With DFT (PBEsol), we obtain for TiNb3CN3 (P4/mmm) (-2% biaxial strain in the (001) plane) a volume of 10.0 Å³/atom.
Calculations on GeSb2S2Te2 (R3m, no. 160) with DFT-LDA yield a volume of 25.3 Å³/atom.